| formula | symmetry | theory | result |
|---|---|---|---|
| U2CmO6 | Cc, no. 9 | r2SCAN+U | mean Bader charge (U) 2.75 e; mean Bader charge (Cm) 2.17 e; mean Bader charge (O) -1.28 e |
| Sr2ErPaS6 | P21/c | r2SCAN+rVV10 | electron mass (along a) 41 m_e |
| Hf2FeRh | P4/mmm | r2SCAN | log moment slope with log volume 2.47; hydrostatic bulk modulus 171 GPa |
| Sr2Ca(PO4)2 | R-3m | r2SCAN | mean electron mass 0.55 electron masses |
| S8 Sn1 Ta3 | P6_3mc, no. 186 | r2SCAN | states at Fermi level with spin-orbit coupling 0.35 per eV per atom |
| Al2 Cu2 Ni2 Ti1 Zr1 | P-4m2, no. 115 | r2SCAN | reflectance (450 nm) 44 %; reflectance (550 nm) 44 %; reflectance (633 nm) 41 %; reflectance (650 nm) 41 % |
| NaBiW2O8 (sodium bismuth double tungstate) | I-4, no. 82 | r2SCAN | mean Bader charge (Na) 0.90 e; mean Bader charge (Bi) 2.16 e; mean Bader charge (W) 2.99 e; mean Bader charge (O) -1.13 e |
| Au4 Ge1 P10 | R3m, no. 160 | r2SCAN | electrons per atom (filled shells, Au 5d) 9.5; band centre from the Fermi level (filled shells, Au 5d) -5.03 eV; electrons per atom (filled shells, Ge 4s) 1.6; band centre from the Fermi level (filled shells, Ge 4s) -8.75 eV; electrons per atom (filled shells, Ge 4p) 2.5; band centre from the Fermi level (filled shells, Ge 4p) -4.35 eV |
| Na(H3PO4)(H2PO4) (sodium pentahydrogen bis(phosphate)) | P2_1/c, no. 14 | r2SCAN | field gradient Vzz (Na) -0.52 ×10²¹ V/m²; field gradient's asymmetry (Na) 0.79; quadrupole coupling size (Na) 1.30 MHz; highest NQR line (Na) 0.715 MHz |
| Ag2 F1 O4 S1 | C2, no. 5 | r2SCAN+rVV10 | nearest neighbours (S–O) 1.48 Å; nearest neighbours (Ag–F) 2.13 Å |
| Ni2 S1 | C2/c, no. 15 | r2SCAN | energy of formation -0.26 eV per atom |
| I6 Mn1 U1 | P-31m, no. 162 | r2SCAN+U+rVV10 | mean Bader charge (Mn) 1.18 e; mean Bader charge (U) 1.96 e; mean Bader charge (I) -0.52 e |